Ge2BiGaTe5 (space group Cm, No. 8) by vdW-DF2 => computed bandgap energy 0.46 eV
anatase-type SnO2 by hybrid DFT (HSE06) => computed bandgap energy 3.47 eV [experiment: SnO2 (P42/mnm): band gap 3.47 eV (298 K)]
CsNa2Sb (space group R3m, No. 160) by DFT (PBEsol) => computed bandgap energy 0.19 eV
Sc2Br4ICl (space group Cm, No. 8) by sX-LDA => computed bandgap energy 3.44 eV
Pt3Ag (space group I4/mmm, No. 139) by HISS => computed bandgap energy 0.00 eV
MgTiCu4In2 (space group P4/mmm) by OFR2 => computed bandgap energy 0.00 eV
TlAlCl2F4 (space group C2/m, No. 12) by TASK => computed bandgap energy 2.56 eV
SrMg5P4 (space group P-3m1, No. 164) by r2SCAN0 => computed bandgap energy 2.78 eV
B2AsN (space group P-4m2, No. 115), biaxial ε_∥ = +1%, (001) plane by DFT (PBEsol) => computed bandgap energy 0.00 eV
La2O2Se (space group I4/mmm, No. 139), +1% biaxial (001) strain at constant perpendicular cell length by AM05 => computed bandgap energy 2.40 eV
Co2NiAl3 (space group C2/m, No. 12), biaxial ε_∥ = -4.5%, (001) plane by hybrid DFT (HSE06) => computed bandgap energy 0.00 eV
AlB3Sb3As (space group Pm, No. 6) by HLE17 => computed bandgap energy 0.00 eV
ZrO2 (space group P42/nmc) by hybrid DFT (HSE06) => computed bandgap energy 5.67 eV [experiment: band gap 5.8 eV (tetragonal)]
MgV2S6 (space group C2/m), +3% biaxial strain in the (001) plane, other dimensions held by SOGGA11-X => computed bandgap energy 3.20 eV
MgCdZn2S3Se (space group Cm, No. 8) by hybrid DFT (HSE06) => computed bandgap energy 2.81 eV
Bi4PdRh (space group P2/m, No. 10) by DFT (r2SCAN) => computed bandgap energy 0.00 eV
Be2Sn2P3As (space group C2), +2.4% biaxial strain in the (001) plane, other dimensions held by mBJ => computed bandgap energy 1.39 eV
BaSrCaS3 (space group C2/m, No. 12) by WC => computed bandgap energy 2.14 eV
Hf2N2S (space group P-3m1, No. 164), 4 GPa by hybrid DFT (HSE06) => computed bandgap energy 1.82 eV
RuGa2 (space group Fddd, No. 70) by r2SCANh => computed bandgap energy 0.68 eV [experiment: optical gap 0.85 eV (298 K)]
CuCo2Al3 (space group P4/mmm), on the lattice of AgCo2Al3 by MS-B86bl => computed bandgap energy 0.00 eV
Mn2AlSi (space group Immm, No. 71) by DFT (PBEsol) => computed bandgap energy 0.00 eV
CsBeBrCl2 (space group Cc, No. 9), -1.2% strain applied along the [100] axis by hybrid DFT (HSE06) => computed bandgap energy 6.44 eV
Cs2HgSiSe4 (space group I-42m) by BLYP => computed bandgap energy 1.73 eV